First-principles data

crystal; symmetry; method; remark; alloy formation enthalpy from the P3m1 parent compounds HfSiC₂ and TiSiC₂ [meV/atom]
TiHf₂Si₃C₆; P31m; TPSS; doubtful: it includes the strain energy of another functional's geometry; -4.877